{"formula": "monoclinic ordered BeHg0.5Zn0.5Te0.5Se1.5", "sg": "Cm", "xc": "DFT-r2SCAN", "directional harmonic mean hole mass ⟨1/mh*⟩⁻¹ [m0]": 0.340}
{"formula": "monoclinic Cu2CdSiSe2Te2", "sg": "C2", "xc": "MS-PBEl", "directional harmonic mean hole mass ⟨1/mh*⟩⁻¹ [m0]": 0.199}